Calculated properties

Task: estimate the result of a mean-field microkinetic model on RPBE//rev-vdW-DF2 (worse than guessing on published processes) for Rh thermal ALD on Rh(100) (precursor: Rh(C5H5)(C2H4)2, reactant: O₂) (doses: 10 Pa for 2 s then 100 Pa for 10 s, with 5 s purges) (remark: this model missed its lab check; the precursor already loosens a ligand as it lands; the model has no sink for the precursor's carbon, so any that stays limits growth; saturation is unsure, as dense layers rebuild the surface; no growth of Rh; that may be false, as this functional puts deposition too far uphill; the outcome rests on a by-product's vapour pressure, which is very unsure).
Answer: net Rh GPC at 400 °C -0.059 atoms/nm²